DFT results

At the PET-OMat-S (machine-learned potential) level, La₂Al₂Se₃S (Pm, monoclinic) shows a bulk modulus B0 of 54 GPa.
According to DFT-PBEsol, Sr8N4Se (F-43m) has a bulk modulus B0 of 41 GPa.
According to MACE-MPA-0+D3(BJ) (machine-learned potential), HfGeO4 (I41/amd) has a bulk modulus B0 of 210 GPa. In experiments on HfGeO4 (I41/a), the bulk modulus is 242 GPa.
According to DFT-PBEsol, intermetallic Ta₅Mo₂ (I4/mmm, tetragonal) has a bulk modulus B0 of 226 GPa.
According to DFT-PBEsol, the yttrium platinum germanide Y₂PtGe (Amm2, orthorhombic) has a bulk modulus B0 of 99 GPa.
At the DFT-r2SCAN level, titanium orthosilicate (Cmmm, orthorhombic) shows a bulk modulus B0 of 269 GPa.
At the PET-OMat-S (machine-learned potential) level, the zirconium tantalum vanadium germanide ZrTaV₂Ge₂ (P4mm, tetragonal) shows a bulk modulus B0 of 165 GPa.
At the rev-vdW-DF2 level, ZrSn₂S₂Se₄ (C2/m, monoclinic) shows a bulk modulus B0 of 32 GPa.
According to HSE06+D3(BJ), Pt2TeS3 (P-3m1) (remark: doubtful: it relaxed to a cell whose proportions differ from the given one's by over 8%) has a bulk modulus B0 of 66 GPa.
According to DFT-PBEsol, MgRhPdZn (F-43m) has a bulk modulus B0 of 149 GPa.
At the DFT-PBEsol level, the lithium copper silicide LiCu₂Si (Fm3̄m, cubic) shows a bulk modulus B0 of 118 GPa.
At the MACE-MPA-0 (machine-learned potential) level, Ti2V2Ir (I4/mmm) shows a bulk modulus B0 of 183 GPa.
According to DFT-HSE06, the zirconium tantalum carbide ZrTa₂C (Cmmm, orthorhombic) (remark: doubtful: the cell is unstable against strain in DFT) has a bulk modulus B0 of 189 GPa.
At the PET-OMat-S (machine-learned potential) level, Sr3CeHg4 (Im-3m) shows a bulk modulus B0 of 33 GPa.
According to DFT-PBEsol, Ge₉Si₅ (R3m, rhombohedral) has a bulk modulus B0 of 77 GPa.
According to PET-OMAD-S (machine-learned potential), intermetallic Nb₂VMo (F4̄3m, cubic) has a bulk modulus B0 of 175 GPa.